DFT results

Calculations on VMoN in #157 (same cell size and shape as TiMoN) with vdW-DF-C09 yield a density of electronic states g(E) within roughly 0.2 eV on either side of the Fermi level of 0.842 states/eV per atom.
With LDA (VWN), we obtain for TiCo$_4$Ga in #216 a density of electronic states g(E) within roughly 0.2 eV on either side of the Fermi level of 1.433 states/eV per atom, a spin polarisation near the Fermi level of -39.58 % and a maximum atom-resolved spin moment of 0.630 μB.
With hybrid DFT (HSE06), we obtain for Hf$_3$TiRh$_2$ in #99 (biaxial ε$_∥$ = -0.75%, (001) plane) a density of electronic states g(E) within roughly 0.2 eV on either side of the Fermi level of 0.383 states/eV per atom, an E(ε) − E(0) of 1.652 meV/atom and a mean in-plane stress σ$_∥$ (positive = tensile) of -2.044 GPa.
Calculations on AgAl in #51 with PBEsol+D3(BJ) yield a density of electronic states g(E) within roughly 0.2 eV on either side of the Fermi level of 0.194 states/eV per atom and an avg. Fermi velocity v$_F$ of 9.104 10⁵ m/s.
With r2SCAN+SOC, we obtain for TiNbWAg in #47 (same cell size and shape as TiNbWRu) a density of electronic states g(E) within roughly 0.2 eV on either side of the Fermi level of 0.798 states/eV per atom and an avg. Fermi velocity v$_F$ of 3.919 10⁵ m/s.
With DFT (r2SCAN), we obtain for Ti$_4$PtLi in #123 ((110) biaxial strain, ε$_∥$ = -2.4%, ε$_⊥$ = 0) a density of electronic states g(E) within roughly 0.2 eV on either side of the Fermi level of 0.523 states/eV per atom, an E(ε) − E(0) of 11.22 meV/atom and a mean in-plane stress σ$_∥$ (positive = tensile) of -4.797 GPa.
With DFT-PBEsol, we obtain for TiTe in #62 a density of electronic states g(E) within roughly 0.2 eV on either side of the Fermi level of 0.688 states/eV per atom.
Calculations on Co5SbTe2 in I4/mmm with rVV10 yield a density of electronic states g(E) within roughly 0.2 eV on either side of the Fermi level of 1.187 states/eV per atom, a polycrystalline shear modulus in the Voigt-Reuss-Hill approximation of 33.08 GPa, a VRH Young's modulus of 82.64 GPa, a stiffness matrix element C11 of 149.1 GPa, a stiffness matrix element C12 of 22.35 GPa and a stiffness matrix element C13 of 33.85 GPa.